First-principles data

Br3 Hg2 I1 in Cm, no. 8, under 2 GPa by HSE06+D3 -> a-axis lattice constant 6.996 Å, b 4.330 Å, lattice parameter c 12.31 Å, D_calc 6.838 g/cm3, mean nearest-neighbour (NN) spacing 2.527 Å, minimum first-shell distance around Hg 2.493 Å